First-principles data

triclinic C10H10O4Te2 (P-1) by DFT-LDA (remark: doubtful: it includes the strain energy of another functional's geometry) => energy of formation -0.34 eV/atom
cubic MgMnAu2 (Fm-3m) by GGA-PBEsol => energy of formation -0.28 eV/atom
rhombohedral ordered PbSe0.8Te0.2 (R3m) by PET-MAD-S 1.6 (machine-learned potential) => energy of formation -0.47 eV/atom
monoclinic K2PdHg2Cl8 (C2/m) by r²SCAN+rVV10 => energy of formation -1.30 eV/atom